formula & symmetry & case & theory & remark & result \\
\hline
K2LaRuO6 & Fm-3m & neutral O vacancy, 30-atom cell, from the pure elements & MS-PBEl & doubtful: it includes the strain energy of another functional's geometry & defect formation energy 0.59 eV \\
(100) W5Ag3 surface & Immm, No. 71 & 8.3 Å thick & EAM (force field) & - & E_surf 2.16 J/m2 \\